Simulation summary

InCu2Sb [P-6m2] was studied in PET-OMat-S (machine-learned potential), where its ΔE_f equals 0.00 eV per atom.
Within PET-OMat-S (machine-learned potential), an isolated sheet of monoclinic aluminum vanadium selenide (AlVSe4) [P2/m] (layer number N = 1) (remark: doubtful: it includes the strain energy of another functional's geometry) is found to have a ΔE_f of -0.60 eV per atom.
Within PBE+D3(BJ), an isolated sheet of monoclinic ordered HfTe1.5S1.5 [Pm] (layer number N = 1) is found to have a ΔE_f of -0.83 eV per atom.
Within PBE+D3(BJ), HfPtS4 [P2/m] is found to have a ΔE_f of -0.99 eV per atom.
An isolated sheet of Sb8Se6Te3S3 was studied in DFT (PBE) (remark: doubtful: it includes the strain energy of another functional's geometry), where its ΔE_f equals -0.13 eV per atom.
monoclinic AlBNAs [Cm] was studied in DFT-LDA (remark: doubtful: it includes the strain energy of another functional's geometry), where its ΔE_f equals -0.45 eV per atom.
Within SevenNet-0 (machine-learned potential), orthorhombic PbSi2Ge3 [Imm2] is found to have a ΔE_f of 0.12 eV per atom.
Within AM05, trigonal In3PAs2 [P3m1] (remark: doubtful: it includes the strain energy of another functional's geometry) is found to have a ΔE_f of -0.23 eV per atom.